Zn guest atoms at the symmetric (11-21)[1-100] tilt boundary of hcp Ru, areal solute density 1.19 atoms/nm²
functional: RPBE
remark: the same calculation in r2SCAN missed its lab check
lowest segregation energy E_seg,min with respect to the most stable solute site in bulk Ru (negative if bound): -0.56 eV